With r2SCAN, we obtain for Cl migration by the interstitial mechanism in TaN (space group P-6m2) (at rest Cl takes a site of N and pushes that atom out, at the highest saddle for diffusion along [001], Cl next to 3 N and 6 Ta) a lower Cl vibrational frequency ħω normal to the jump path in a rigid host lattice of 67 meV and a higher Cl vibrational frequency ħω normal to the jump path in a rigid host lattice of 68 meV.

With r2SCAN, we obtain for Cl trapped at a vacancy of Ti in Ti2N (dititanium nitride) (space group P42/mnm) (Cl next to 5 Ti and 4 N) a lowest of the three local vibrational mode energies of Cl (host atoms fixed) of 28 meV, an energy quantum of the second-highest of the three localised chlorine vibrations with the host held fixed of 36 meV and a highest vibrational mode energy ħω of Cl (host atoms fixed) of 43 meV.